DFT results

At the DFT (PBEsol) level, In2Al3P4Sb in R3m (+2% biaxial strain in the (11-20) plane, other dimensions held) shows a lowest optical phonon at the zone centre (negative if imaginary) of 41.14 cm⁻¹.
According to HSE06 hybrid DFT, copper(I) chromite (CuCrO2) in Cmcm (+1.5% uniaxial strain along [100]) has a net magnetic moment of 0.00 μB per atom.
At the TASK level, Cr2S3Se in P3m1 shows a computed smallest direct gap of 0.520 eV.
According to AM05, YRu2GeSi in I4mm has a density of states within about 0.2 eV of the Fermi level of 0.544 states/eV per atom.
According to r2SCAN meta-GGA, BaSrGa2Ge2 in P4mm has a resistivity from phonons at 300 K (in the basal plane) of 21.71 μΩ cm, a resistivity from phonons at 300 K (along c) of 647.2 μΩ cm, an electron-phonon coupling constant λ of 0.605 and an electrons' mean free path at 300 K of 5.877 nm.
At the PET-OMat-S (machine-learned potential) level, CdHg4Se4Te in Imm2 shows a lowest optical phonon at the zone centre (negative if imaginary) of 20.70 cm⁻¹.
According to r2SCAN meta-GGA, D03 Mg3Y in Fm-3m has a bulk modulus of 43 GPa.
According to v2-sregTM, Nb3Au in Cmmm has a computed band gap of 0.00 eV. Experiment gives Nb3Au (phase not stated) a band gap of 0 eV (a metal, no gap).